Simulation summary

At the DFT-PBEsol level, the point defect V_Al (q = 0) in monoclinic AuCu3Al2 (space group C2/c) (supercell size: 48 atoms, reference: pure elements) shows an energy of formation of 1.57 eV.
According to r2SCAN+D3(BJ)+SOC, the point defect Mo_W (q = 0) (site 3 of 3) in tetragonal NbW6Mo (space group P4/mmm) (supercell size: 32 atoms, reference: pure elements) has an energy of formation of -0.03 eV.
At the DFT-r2SCAN level, the point defect Ba_i (q = 0) in tetragonal BaAu2O2 (space group I4_1/amd) (supercell size: 30 atoms, reference: pure elements) (remark: doubtful: two programs disagree under PBEsol) shows an energy of formation of -0.07 eV.
According to DFT-HSE06, the point defect V_Ga (q = 0) in trigonal MgLaNi2Ga2 (space group P-3m1) (supercell size: 24 atoms, reference: pure elements) (remark: doubtful: it includes the strain energy of another functional's geometry) has an energy of formation of 2.22 eV.
At the MS-B86bl level, the point defect V_Cd (q = 0) in tetragonal cadmium gallium oxide (space group P-42m) (supercell size: 28 atoms, reference: pure elements) (remark: doubtful: it includes the strain energy of another functional's geometry) shows an energy of formation of 4.64 eV.
According to DFT-PBEsol, a neutral Ga vacancy (next to 6 Ga, 3 Hf and 3 V) in HfV3Ga2N2 (space group P3m1) (32-atom cell, from the pure elements) has an energy of formation of 2.72 eV.
At the rev-vdW-DF2 level, a neutral Pt-on-Nb antisite in NbPt6Sn (space group P4/mmm) (32-atom cell, from the pure elements) (remark: doubtful: it includes the strain energy of another functional's geometry) shows an energy of formation of 1.99 eV.
According to DFT-HSE06, a neutral H interstitial in HfAuAg (space group I4mm) (27-atom cell, from the pure elements) (remark: doubtful: it includes the strain energy of another functional's geometry) has an energy of formation of 0.01 eV.
According to r2SCAN+SOC, the point defect Rh_Bi (q = 0) (site 3 of 4) in tetragonal Y4Rh3Bi8 (space group P-4m2) (supercell size: 30 atoms, reference: pure elements) (remark: doubtful: it includes the strain energy of another functional's geometry) has an energy of formation of 1.95 eV.
At the DFT-HSE06 level, the point defect V_Ga (q = 0) (11-fold site) in tetragonal YZnGa5 (space group P4/mmm) (supercell size: 28 atoms, reference: pure elements) (remark: doubtful: it includes the strain energy of another functional's geometry) shows an energy of formation of 0.34 eV.
At the DFT-PBEsol level, the point defect V_Ge (q = 0) (next to 2 Ge, 2 Mo, 3 Si and 3 W) in monoclinic W2MoGe3Si3 (space group Cm) (supercell size: 27 atoms, reference: pure elements) shows an energy of formation of 2.08 eV.
According to DFT-PBEsol, a neutral O vacancy in HgMnO3 (space group R-3) (40-atom cell, from the pure elements) has an energy of formation of 1.96 eV.
At the DFT-PBEsol level, a neutral Ge vacancy in Rh2ZnGe (space group Fm-3m) (32-atom cell, from the pure elements) (remark: doubtful) shows an energy of formation of 1.29 eV.
According to HSE06+D3(BJ), the point defect Pt_Ti (q = 0) in trigonal TiPt2S2Se4 (space group P-3m1) (supercell size: 36 atoms, reference: pure elements) (remark: doubtful: it includes the strain energy of another functional's geometry) has an energy of formation of 3.68 eV.
At the DFT-r2SCAN level, a neutral Sn interstitial in Sr2Pt4Ga3Sn (space group P-4m2) (30-atom cell, from the pure elements) (remark: doubtful: a label or description may not fit the structure that was computed) shows an energy of formation of 1.86 eV.
At the MS-B86bl level, a neutral Pt vacancy (next to 4 Au and 8 Pt) in Pt3Au (space group Pmmm) (32-atom cell, Pt-rich) (remark: doubtful: it includes the strain energy of another functional's geometry) shows an energy of formation of 0.96 eV.
At the DFT-PBEsol level, the point defect V_Fe (q = 0) (next to 4 Fe and 4 Si) in tetragonal triiron silicide (space group P4/mmm) (supercell size: 32 atoms, chemical potential limit: Fe-rich) shows an energy of formation of 1.36 eV.
According to DFT-PBEsol, a neutral Si vacancy in Zn2GeSiN4 (space group I-42m) (40-atom cell, from the pure elements) has an energy of formation of 10.67 eV.
At the revTPSS level, the point defect V_Bi (q = 0) (11-fold site) in orthorhombic Mg8Pt2Bi3 (space group Cmmm) (supercell size: 26 atoms, reference: pure elements) (remark: doubtful: it includes the strain energy of another functional's geometry) shows an energy of formation of 1.38 eV.
According to r2SCAN+D4, the point defect V_B (q = 0) in AlB2-type uranium diboride (supercell size: 36 atoms, chemical potential limit: U-rich) (remark: doubtful: it includes the strain energy of another functional's geometry) has an energy of formation of 2.64 eV.
According to PET-OMat-S (machine-learned potential), the point defect V_Ca (q = 0) in trigonal SrCaCu2P2 (space group P-3m1) (supercell size: 24 atoms, reference: pure elements) has an energy of formation of 3.53 eV.
According to DFT-PBEsol, the point defect V_Na (q = 0) in tetragonal NaTaN2 (space group I-42d) (supercell size: 32 atoms, reference: pure elements) has an energy of formation of 3.47 eV.
According to DFT-PBEsol, the point defect V_Ni (q = 0) (next to 4 Mn, 4 Ni and 4 Pt) in orthorhombic Mn2FePt2Ni7 (space group Cmmm) (supercell size: 24 atoms, reference: pure elements) has an energy of formation of 1.78 eV.
At the DFT-PBEsol level, the point defect V_As (q = 0) (site 1 of 7) in rhombohedral In3Al5PAs7 (space group R3m) (supercell size: 48 atoms, reference: pure elements) (remark: doubtful: it relaxed to a cell whose proportions differ from the given one's by over 8%) shows an energy of formation of 3.83 eV.
According to DFT-r2SCAN, a neutral Cu-on-Ni antisite in LaNiCu2 (space group R3m) (32-atom cell, from the pure elements) has an energy of formation of 0.14 eV.
According to vdW-DF2, the point defect P_Cr (q = 0) in tetragonal CrPd5P (space group P4/mmm) (supercell size: 28 atoms, reference: pure elements) has an energy of formation of 0.35 eV.
At the DFT-PBEsol level, the point defect H_i (q = 0) in orthorhombic Rb4KI5 (space group Immm) (supercell size: 30 atoms, reference: pure elements) shows an energy of formation of 2.06 eV.
According to DFT-HSE06, a neutral Li interstitial in Li2AgBiCl6 (space group R3) (30-atom cell, from the pure elements) has an energy of formation of -1.00 eV.
According to r2SCAN+SOC, the point defect V_Hf (q = 0) in monoclinic HfTiWGe6 (space group P2) (supercell size: 36 atoms, reference: pure elements) (remark: doubtful: it includes the strain energy of another functional's geometry) has an energy of formation of 3.18 eV.
At the DFT-HSE06 level, the point defect Ge_As (q = 0) in tetragonal BaPd2GeAs (space group I4/mmm) (supercell size: 30 atoms, reference: pure elements) (remark: doubtful: it includes the strain energy of another functional's geometry) shows an energy of formation of 0.57 eV.
According to DFT-r2SCAN, the point defect V_S (q = 0) (site 2 of 6) in monoclinic CdZn5S6 (space group Cm) (supercell size: 24 atoms, reference: pure elements) has an energy of formation of 3.53 eV.
According to WC, the point defect V_Ru (q = 0) in hexagonal LaRu2Ga3 (space group P6/mmm) (supercell size: 36 atoms, reference: pure elements) (remark: doubtful: it includes the strain energy of another functional's geometry) has an energy of formation of 0.61 eV.